First-principles data

Crystal & Space group & System & Functional & Computed band gap [eV] \\
\hline
Al4PAs2Sb & R3m & - & PBEsol & 0.34 \\
InTe (indium telluride) & - & two-dimensional crystal, -1% biaxial strain in its plane & PBE & 1.55 \\
trigonal ScIn$_2$GaN$_4$ (scandium indium gallium nitride) & P3m1 & +2.4% biaxial strain in the (0001) plane & PBE & 0.79 \\
HfGe4SiN8 & R3m & - & HSE06@PBE & 3.13 \\
orthorhombic ZnSnO$_2$ (zinc tin oxide) & Pmm2 & at 6 GPa & PBE0@PBE & 1.90 \\
HgBiSe$_2$S & - & two-dimensional crystal & PW91 & 0.71 \\
rhombohedral InGaSe$_3$ (indium gallium selenide) & R32 & on the lattice of InGaS3 & PBE & 0.19 \\
monoclinic RuNiSi$_2$ (ruthenium nickel silicide) & P2$_1$ & on the lattice of RuNiGe2 & PBE & 0.00 \\